Calculated properties

elementary step CHNH* + * → HCN* + H* on tetragonal MoSi2(112) with Si termination by optB88-vdW//rev-vdW-DF2 (remark: not checked against measurements; the surface itself rearranges) => surface reaction energy ΔE, each adsorbate in its own cell -0.49 eV
otherwise bare InP(110) slab with adsorbed ethanethiol, molecular adsorption, coverage 0.68 nm⁻² by r2SCAN+rVV10 (remark: this method missed its lab check) => adsorption energy E_ads (negative = exothermic) -1.06 eV
4H-carborundum [P63mc], lithium at the carbon position (LiC), polytype 4H, site C(k), defect charge +3, Li off-site after relaxation, similar to interstitial + adjacent vacancy, free-carrier scattering excluded, 1E20 defects/cm3 by HSE06 (partly with r2SCAN force constants) + T-matrix and Boltzmann transport (remark: the same calculation in r2SCAN missed its lab check on dopants that give free carriers; the defect's scattering is probably a little low; from a small supercell, whose images affect the defect strongly) => mean defect scattering rate of 2 THz phonons 0.62 ns⁻¹, mean defect scattering rate of 3 THz phonons 64 ns⁻¹, mean defect scattering rate of 4 THz phonons 29 ns⁻¹, mean defect scattering rate of 6 THz phonons 200 ns⁻¹, mean defect scattering rate of 8 THz phonons 120 ns⁻¹, mean defect scattering rate of 12 THz phonons 140 ns⁻¹
amorphous InGaZnO_x (In/Ga/Zn molar ratio 1/3/6), O atom (bonded to 1 In and 3 Zn; 3.39 Å from the defect) at interstitial H (charge +1; as a hydroxyl; nearest metals Zn at 2.5 Å, In at 2.5 Å, Zn at 2.8 Å, In at 2.8 Å and Zn at 2.8 Å) by r2SCAN (remark: not checked against measurements; a learned potential made the glass; without the cell's charged background, about 0.2 eV higher per unit of positive charge; with the core hole its sign may differ) => initial-state contribution to the O 1s binding energy shift from the average over O atoms in the defect-free film 0.36 eV, initial-state contribution to the O 1s binding energy shift, referenced to the same atom with no defect present 0.49 eV
adsorbed NH2 on the (111) surface of rhodium, surface cell area 1.01 nm² by RPBE//rev-vdW-DF2 (remark: a forced packing, past saturation) => mean energy of formation per adsorbate from NH3(g) and H2(g) at 15.9 per nm² 1.69 eV
reduced-density amorphous InGaZnO4 (ρ = 5.24 g cm⁻³), In atom (with a share of the trapped electrons; neighbours O at 2.06, 2.10, 2.24 and 2.60 Å; nearest metal In at 2.78 Å; 4.71 Å from the defect) at interstitial H (charge -1; as a hydroxyl; nearest metals Zn at 2.3 Å, Zn at 2.6 Å, In at 2.9 Å, In at 3.0 Å and In at 3.3 Å) by LAK ΔSCF on r2SCAN geometries (remark: not checked against measurements; a learned potential made the glass; metals trap two of the electrons, and in HSE06 such forms are almost never as stable as charge +1; without the cell's charged background, about 0.2 eV higher per unit of positive charge) => ΔBE(In 3d) relative to the In mean in the defect-free film 0.32 eV
Li-Pd-Sn compound LiPd2Sn [Fm-3m] by r2SCAN (remark: not checked against measurements; the phonons aren't converged; the lattice has imaginary phonons at 295 K in one or more functionals) => ρ₀λ product (constant mean free path approximation) 8.28 ×10⁻¹⁶ Ω m²
alpha-quartz silicon dioxide [P3221], fluorine–germanium defect pair (FO–GeSi), charge -1, atom: Ge with 3 O at 1.79 to 1.81 Å and 1 Si at 2.50 Å, part of the defect by PBEsol ΔSCF on r2SCAN geometries (remark: such values missed their lab check) => Ge 2p XPS chemical shift vs. Ge on the Si site (q = 0) -2.21 eV
gas-phase reaction e + SrO → Sr⁺ + O + 2e by PBE0-D3(BJ)//ωB97X-D3(BJ) (remark: not checked against measurements) => minimum energy thermochemically required for the reaction at 0 K 9.85 eV
gold [Fm-3m], under (111)[-1-12] shear, all other stress components relaxed by r2SCAN => modulus of rigidity at low strain 12.5 GPa
Ta(N(CH3)2)5(NH) adsorbed on N-terminated ε-TaN(10-11) by rev-vdW-DF2 => minimum bond length from adsorbed-species tantalum to surface nitrogen 2.56 Å, shortest Ta-Ta bond length at the adsorbate/surface interface 3.18 Å, minimum bond length from adsorbed-species carbon to surface tantalum 2.73 Å, minimum bond length from adsorbed-species hydrogen to surface tantalum 2.11 Å, minimum bond length from adsorbed-species nitrogen to surface tantalum 2.15 Å, maximum Ta-N bond length within the adsorbate 2.56 Å
MgO [Fm-3m], Be on Mg's site, neutral, Be relaxed off the site by HSE06 (partly with r2SCAN force constants) + T-matrix and Boltzmann transport (remark: the same calculation in r2SCAN missed its lab check) => lattice heat conductivity for 1 × 10¹⁷ defects per cubic centimetre at room temperature 54.8 W/mK, phonon heat conductivity for 1 × 10¹⁸ defects per cubic centimetre at room temperature 54.7 W/mK, k_L (300 K, defect conc. 1e19 cm⁻³) 53.4 W/mK, k_ph (300 K, defect conc. 1e20 cm⁻³) 44.5 W/mK, lattice thermal conductivity κ_L (300 K, 1e21 defects/cm³) 25.5 W/mK
gas-phase dissociative electron attachment e⁻ + Ga(dmae) → Ga + dmae⁻, dmae: 2-dimethylaminoethoxo by r2SCAN-D4//ωB97X-D3(BJ) (remark: not checked against measurements) => minimum energy thermochemically required for the reaction at 0 K 2.66 eV
Σ3 (110)/(114)[1-10] asymmetric tilt grain boundary in CsCl-type RuAl by LAK + Landauer transport (remark: the same calculation in r2SCAN missed its lab check on pure metals' clean boundaries) => specific resistance (resistance × area) 1.39 fΩ m², mean electron reflectance with the (110) grain as the incident side 65.7 %, mean electron reflectance with the (114) grain as the incident side 64.3 %, Landauer conductance per unit cross-sectional area 0.4665 ×10¹⁵ S/m²
amorphous TiO2 network, one H2O molecule, single-cell bottleneck, center-to-nearest-atom distance 2.04 Å in the pristine glass, closest approach 1.59 Å between H and O, evaluated at the transition state by r2SCAN+rVV10 (remark: a learned potential made the glass; for the intact gas, which may also react with the glass; the gas only turns or shifts at the saddle; a lower path may be missing) => harmonic wavenumber ν̃ of the highest-frequency guest mode in a rigid glass matrix 3310 cm⁻¹, 2nd highest harmonic vibrational wavenumber of the guest in the rigid glass 3210 cm⁻¹, ω_harm of the guest (3rd highest mode, fixed host) 1560 cm⁻¹, 4th highest harmonic frequency from the guest-only partial Hessian 1070 cm⁻¹, 5th highest harmonic frequency from the guest-only partial Hessian 920 cm⁻¹, 6th highest harmonic frequency from the guest-only partial Hessian 450 cm⁻¹
P21/c monoclinic phase of HfO2 with In dopants on 3.12% of cation sites and Ta co-dopants on 3.12%, stress-free, Hf30InTaO64 SQS supercell, one configuration by LDA => ε_r^S (static, mean) 17.7, lowest principal static dielectric constant at constant strain 14.4, intermediate principal low-frequency dielectric constant at constant strain, ionic plus electronic 18.4, maximum principal value of the clamped static dielectric tensor (constant strain) 20.3